LaBi2TaO7 (space group Imma)
functional: r2SCAN
electron effective mass: 0.75 m_e

C<sub>12</sub>H<sub>30</sub>N<sub>8</sub>O<sub>6</sub>Pt (space group P-1, #2)
functional: r²SCAN+rVV10
electron effective mass: 2.20 m_e

C<sub>5</sub>H<sub>2</sub>F<sub>2</sub>N<sub>2</sub>O<sub>3</sub> (space group P2<sub>1</sub>/c, #14)
functional: r²SCAN+rVV10
electron effective mass: 3.60 m_e

C<sub>24</sub>H<sub>32</sub>N<sub>2</sub>NiO<sub>10</sub> (space group P-1, #2)
functional: r²SCAN+rVV10
electron effective mass: 5.70 m_e

Rb<sub>2</sub>Se<sub>2</sub>S (space group Cmc2<sub>1</sub>, #36)
functional: r²SCAN+rVV10
electron effective mass: 0.55 m_e

C15H16O2S (space group P-1)
functional: r²SCAN+rVV10
electron effective mass: 5.00 m_e

KYS2 (space group R-3m)
functional: r²SCAN+rVV10
electron effective mass: 0.57 m_e

IrF<sub>5</sub> (iridium pentafluoride) (space group C2/c, #15)
functional: r²SCAN+rVV10
electron effective mass: 26.00 m_e

BiTiO<sub>3</sub>Cl (space group C2/m, #12)
functional: r²SCAN+rVV10
electron effective mass: 3.00 m_e

Na<sub>3</sub>Fe(NH<sub>3</sub>)(CN)<sub>5</sub>·7H<sub>2</sub>O (space group P-1, #2)
functional: r²SCAN+rVV10
electron effective mass: 6.90 m_e

CuReO<sub>4</sub> (copper(I) perrhenate) (space group I4<sub>1</sub>cd, #110)
functional: r2SCAN
electron effective mass: 6.70 m_e

K<sub>3</sub>YAc<sub>2</sub>S<sub>6</sub> (space group C2/m, #12)
functional: r²SCAN+rVV10
electron effective mass: 0.61 m_e

KCoHfS3 (space group P21/m)
functional: r2SCAN
electron effective mass: 0.69 m_e

Ag<sub>5</sub>HgCl<sub>12</sub> (space group P-1, #2)
functional: r²SCAN+rVV10
electron effective mass: 24.00 m_e

Ca<sub>3</sub>MgBr<sub>8</sub> (space group R-3m, #166)
functional: r²SCAN+rVV10
electron effective mass: 0.51 m_e

Ba<sub>8</sub>H<sub>2</sub>As<sub>4</sub>O (space group I4/mmm, #139)
functional: r²SCAN+rVV10
electron effective mass: 0.32 m_e